Calculated properties

With HSE06, we obtain for NiGeO3 [R-3, rhombohedral] (on the lattice of NiTiO3) a net magnetic moment of 0.0 μB/atom.